compound & space group & case & theory & remark & result \\
\hline
alpha-Al$_{2}$O$_{3}$ & R-3c, no. 167 & Ge$_\text{Al}$–Hf$_\text{Al}$ complex, charge +1, spin 1/2, about C3 symmetry, nucleus: O with 4 Al at 1.86 to 1.98 Å, 4.91 Å from the atom with the most spin, mean of 3 alike & HSE06 & this charge is never the stable one & principal ¹⁷O hyperfine value (smallest in size) -2.79 MHz; principal ¹⁷O hyperfine value (middle in size) -2.80 MHz; principal ¹⁷O hyperfine value (largest in size) -5.31 MHz; core-polarization part of the isotropic ¹⁷O hyperfine coupling 0.55 MHz \\
polar o-phase (Pca21) Hf$_{0.5}$Zr$_{0.5}$O$_{2}$ (010) film with 6 layers of metal ions and vacuum on both sides & - & polar axis c, Hf and Zr in alternate planes, with 1 × (O replaced by NH) on each face per 27 Å² cell & HSE06 on r2SCAN+rVV10 geometries & not checked against measurements; the bare film is only metastable & energy change from the bare film (per O replaced by NH, taking up NH3 and giving off H2O, negative if favorable) 1.102 eV \\
monoclinic ZrO2 & P21/c & Y on Zr's site next to Y on Zr's site, charge -1, spin 1/2, about C1 symmetry, nucleus: O with 2 Zr at 2.02 to 2.05 Å and 1 Y at 2.28 Å, 2.81 Å from the atom with the most spin & PBEsol on HSE06 geometries & this charge is never the stable one & isotropic ¹⁷O hyperfine coupling a -2.52 MHz; axial ¹⁷O hyperfine coupling b (A∥ = a + 2b) -8.59 MHz; quadrupole coupling eQVzz/h of ¹⁷O 1.31 MHz; net spin on the atom (in its Voronoi cell) 0.055 electrons \\
a-InGaZnO (In:Ga:Zn = 2:3:1) & - & In atom (bonded to 5 O; 3.14 Å from the defect) at an O vacancy holding two H (charge 0; as two H on metals; the missing O was bonded to 2 In and 1 Ga; nearest metals Ga at 1.8 Å, In at 2.1 Å, In at 2.5 Å, Ga at 3.0 Å and Zn at 3.0 Å) & r2SCAN & not checked against measurements; a learned potential made the glass; with the core hole its sign may differ & initial-state In 1s binding-energy shift (relative to its element's mean in the defect-free film) 0.02 eV; initial-state In 1s binding-energy shift (relative to the same atom without the defect) -0.16 eV \\
GaN & - & P$_\text{N}$–H$_\text{i}$ complex, net spin 1 μB at charge 0 and 0 μB at charge -1, in a metastable form at charge -1 & DD-r2SCAN + one-dimensional multiphonon theory with HSE06 coupling & one charge is never the lowest (negative U); such values missed their lab check badly, and real capture can be far faster & direct multiphonon capture cross-section at 300 K (electron capture at charge 0) 1.1e-14 cm² \\
MoSi$_{2}$ & I4/mmm, no. 139 & free-standing 1.19 nm thick (101) film, 12 atomic layers, both faces Si-terminated and cut 0.99 Å above the next Mo layer, with 7.4 O atoms/nm² adsorbed in an ordered layer on the top face, 300 K, current along [010], by projection on atomic spheres & r2SCAN & - & share of the ballistic conductance (layer 6 from the top, Si) 0.9 %; share of the ballistic conductance (layer 7 from the top, Si) 0.6 %; share of the ballistic conductance (layer 8 from the top, Mo) 15.8 %; share of the ballistic conductance (layer 9 from the top, Si) 0.9 %; share of the ballistic conductance (layer 10 from the top, Si) 0.8 %; share of the ballistic conductance (layer 11 from the top, Mo) 22.6 % \\
La,Gd-codoped polar orthorhombic (Pca2_1) Hf$_{0.5}$Zr$_{0.5}$O$_{2}$ with La on 6.25% and Gd on 6.25% of the cation sites and compensating vacancies on 3.12% of the O sites & - & stress-free, one quasi-random Hf14Zr14La2Gd2O62 cell, single domain, axis 1 the long one and 3 along the polarization as counted from fluorite & r2SCAN+rVV10 & not checked against measurements & elastic constant C44 76 GPa; elastic constant C55 66 GPa; elastic constant C66 97 GPa \\
Fe at the bcc Mo Σ19 (116)[1-10] symmetric tilt boundary & - & one solute atom per 0.61 nm² & PBEsol & only its sign in r2SCAN was checked against measurements & Rice-Wang change in the work of separation per solute atom (negative if embrittling) (solute left where the cleavage finds it) 0.59 eV \\